Within RPBE//r2SCAN+rVV10, the reaction O-Zr(NMe2)3* + H2O → O-Zr(NMe2)2(OH)* + HNMe2 (co-reactant's ligand exchange; following O-H* + Zr(NMe2)4 → O-Zr(NMe2)3* + HNMe2; the grafted Zr is bonded to one O and one OH of the surface) on α-cristobalite SiO2(101) with 4.9 single silanols per nm² (1.63 nm² cell) (remark: not checked against measurements; the starting surface has a lower form) is found to have a pre-reaction adsorption energy, negative when bound of -0.06 eV and a ΔE_rxn from the separated reactants to the separated products, at the most favourable site found of -0.94 eV. Within RPBE//r2SCAN+rVV10, the reaction AlMe2(OiPr) → AlMe(OiPr)* + Me* (dissociative adsorption) on bare Si(100)-p(2×2), buckled-dimer reconstruction (surface supercell of 1.18 nm²) (remark: not checked against measurements) is found to have a pre-reaction adsorption energy, negative when bound of -1.46 eV, a reaction energy from separated reactants to product of -1.75 eV and a reaction energy ΔE, separated reactants → product, at the most favorable site found of -1.89 eV.